DFT results

When a beryllium substitutional on gallium neighboring a germanium substitutional on gallium in β-Ga2O3 (charge +1, spin 1/2, on the Ga site with 4 O at a mean 1.84 Å and the Ga site with 4 O at a mean 1.84 Å, about C1 symmetry, nucleus: Be with 4 O at 1.60 to 1.90 Å, part of the defect, 1.9 Å from the atom with the most spin) is calculated with HSE06, the site-projected net spin of p character (PAW sphere) is -0.005 electrons.